Calculated properties

Compound & Symmetry & System & Functional & net atomic charge of V from Bader analysis, defect charge state +1 [e] & net atomic charge of V from Bader analysis, defect charge state 0 [e] & net atomic charge of V from Bader analysis, defect charge state -1 [e] \\
\hline
GaAl3P4 & P-43m & vanadium (V, which isn't a vacancy) on Al's site, an ordered alloy & DFT-r2SCAN & 1.38 & 1.32 & 1.19 \\